orthorhombic platinum silicide (space group Pnma), Zr replacing Pt (Zr_Pt), 25% Zr doping / TM / electronic density of states near the Fermi level (within about 0.4 eV): 0.476 states/eV per atom
Ba2Au3Sn4As (space group P-4m2) / DFT-HSE06 / electronic density of states near the Fermi level (within about 0.4 eV): 0.339 states/eV per atom
ZrTi3Sb2P2 (space group P3m1) / r²SCAN+rVV10 / electronic density of states near the Fermi level (within about 0.4 eV): 0.413 states/eV per atom
hexagonal LaAl3Ge2 (space group P6_3/mmc) / rev-vdW-DF2 / electronic density of states near the Fermi level (within about 0.4 eV): 0.399 states/eV per atom
U2FeS5 (space group C2/c), As substituting for S (3-fold site), 1 in 20 / DFT-PBEsol / electronic density of states near the Fermi level (within about 0.4 eV): 1.408 states/eV per atom / spin polarisation near the Fermi level: 59.47 % / net spin magnetic moment per cell: 15.02 Bohr magnetons / largest local magnetic moment (spin contribution): 1.444 Bohr magnetons
AuCu3 (space group P63/mmc) / DFT-HSE06 / electronic density of states near the Fermi level (within about 0.4 eV): 0.253 states/eV per atom
Ti4Co3Pd (space group R-3m), neutral Co-on-Pd antisite, 32-atom cell / DFT-PBEsol / electronic density of states near the Fermi level (within about 0.4 eV): 1.228 states/eV per atom / spin polarisation near the Fermi level: 4.48 % / net spin magnetic moment per cell: 7.487 Bohr magnetons / largest local magnetic moment (spin contribution): 0.908 Bohr magnetons
CaZn2Ga3 (space group P6/mmm), Au substituting for Zn, 1 in 12 / HSE03 / electronic density of states near the Fermi level (within about 0.4 eV): 0.305 states/eV per atom
trigonal Sr3NbAl2O9 (space group P-3m1), neutral Sr-on-Al antisite (Sr_Al), 45 atoms per supercell / r²SCAN+SOC (remark: doubtful: this method may have relaxed the cell to another structure than the given one) / electronic density of states near the Fermi level (within about 0.4 eV): 0.184 states/eV per atom
cubic NaCrF6 (space group Fm-3m), Sr replacing Na (Sr_Na), 1 out of 4 / DFT-r2SCAN (remark: doubtful: the run may have ended in a false, metastable or unconverged electronic or spin state) / electronic density of states near the Fermi level (within about 0.4 eV): 0.396 states/eV per atom
hexagonal Mn3Sn (space group P63/mmc), In substituting for Sn, 1 in 6 / HISS (remark: doubtful: the result may owe much to the strain of another method's geometry) / electronic density of states near the Fermi level (within about 0.4 eV): 0.429 states/eV per atom / spin polarisation near the Fermi level: -54.48 % / net spin magnetic moment per cell: 73.84 Bohr magnetons / largest local magnetic moment (spin contribution): 4.202 Bohr magnetons
tetragonal Sc5RhAu4 (space group P4/mmm), neutral Sc-on-Au antisite (Sc_Au) (8-fold site), 40 atoms per supercell / r²SCAN+SOC / electronic density of states near the Fermi level (within about 0.4 eV): 0.713 states/eV per atom
tetragonal SrHfPt (space group P4/nmm), Sc replacing Hf (Sc_Hf), 1 out of 8 / DFT-PBEsol / electronic density of states near the Fermi level (within about 0.4 eV): 0.917 states/eV per atom
Mg2PdBi (space group P4/mmm), Ag substituting for Mg, 1 in 16 / DFT (LDA) / electronic density of states near the Fermi level (within about 0.4 eV): 0.354 states/eV per atom
TiIrPdCu (space group F-43m), Ru substituting for Ir, 1 in 8 / DFT-r2SCAN / electronic density of states near the Fermi level (within about 0.4 eV): 0.321 states/eV per atom
cubic MgLa3O (space group Pm-3m) / DFT-PBEsol / electronic density of states near the Fermi level (within about 0.4 eV): 0.853 states/eV per atom
trigonal NpH3 (neptunium trihydride) (space group P-3m1), La replacing Np (La_Np), 1 out of 12 / DFT (LDA) / electronic density of states near the Fermi level (within about 0.4 eV): 1.230 states/eV per atom / spin polarisation near the Fermi level: 7.41 % / net spin magnetic moment per cell: 3.6 Bohr magnetons / largest local magnetic moment (spin contribution): 2.753 Bohr magnetons
trigonal TiPt2Se3Te3 (space group P3m1), P replacing Te (P_Te) (site 1 of 3), 1 out of 12 / rVV10 / electronic density of states near the Fermi level (within about 0.4 eV): 0.523 states/eV per atom / spin polarisation near the Fermi level: 23.52 % / net spin magnetic moment per cell: 1.403 Bohr magnetons / largest local magnetic moment (spin contribution): 0.345 Bohr magnetons
tetragonal MgLa2InN (space group P4/mmm), neutral Mg vacancy (V_Mg), 30 atoms per supercell / DFT-HSE06 / electronic density of states near the Fermi level (within about 0.4 eV): 0.392 states/eV per atom
CuAu-type NbIr, Sb replacing Ir (Sb_Ir), 1 out of 16 / TM / electronic density of states near the Fermi level (within about 0.4 eV): 0.741 states/eV per atom
Sc2TiSnN (space group P4/mmm) / HSE12 / electronic density of states near the Fermi level (within about 0.4 eV): 0.599 states/eV per atom
RuNiAl12 (space group Amm2), neutral Al vacancy (next to 9 Al, 1 Ni and 1 Ru), 28-atom cell / DFT-PBEsol (remark: doubtful: a label or description may not fit the structure that was computed) / electronic density of states near the Fermi level (within about 0.4 eV): 0.363 states/eV per atom
tetragonal Ba4Sr5Ir (space group I4/mmm), neutral Ir interstitial (Ir_i), 30 atoms per supercell / EV93 / electronic density of states near the Fermi level (within about 0.4 eV): 1.095 states/eV per atom
A15 Ta3Sn, Lu replacing Sn (Lu_Sn), 1 out of 8 / optB88-vdW / electronic density of states near the Fermi level (within about 0.4 eV): 0.952 states/eV per atom
CoCu3Al6 (space group P3m1), Hg substituting for Al (site 6 of 6), 1 in 18 / WC / electronic density of states near the Fermi level (within about 0.4 eV): 0.214 states/eV per atom
hexagonal PtNi6Ge (space group P-6m2), neutral Pt-on-Ni antisite (Pt_Ni) (site 2 of 2), 24 atoms per supercell / DFT-r2SCAN / electronic density of states near the Fermi level (within about 0.4 eV): 1.064 states/eV per atom / spin polarisation near the Fermi level: -49.49 % / largest local magnetic moment (spin contribution): 0.515 Bohr magnetons
NbWS3Se (space group P3m1) / rVV10 / electronic density of states near the Fermi level (within about 0.4 eV): 0.404 states/eV per atom / Hill shear modulus: 28.08 GPa / polycrystalline Young's modulus (Hill): 72.14 GPa / c11: 181.7 GPa / c12: 54.50 GPa / c13: 12.80 GPa
Mg2TaAlB8 (space group P6/mmm), neutral Mg-on-Al antisite, 48-atom cell / DFT-r2SCAN / electronic density of states near the Fermi level (within about 0.4 eV): 0.159 states/eV per atom
tetragonal La4Pt (space group I4/m), neutral La vacancy (V_La), 25 atoms per supercell / r²SCAN+SOC / electronic density of states near the Fermi level (within about 0.4 eV): 1.236 states/eV per atom
tetragonal MgCu6Si2 (space group P4/mmm), neutral Si vacancy (V_Si), 36 atoms per supercell / DFT-r2SCAN / electronic density of states near the Fermi level (within about 0.4 eV): 0.280 states/eV per atom
Ta3C2N (space group Ama2) / DFT-r2SCAN / electronic density of states near the Fermi level (within about 0.4 eV): 0.402 states/eV per atom / formation energy referenced to the P-62m phases of TaN and TaC: -41.12 meV per atom
cubic Ba2ScZrO6 (space group Fm-3m), Hf replacing Zr (Hf_Zr), 1 out of 4 / DFT (LDA) / electronic density of states near the Fermi level (within about 0.4 eV): 0.719 states/eV per atom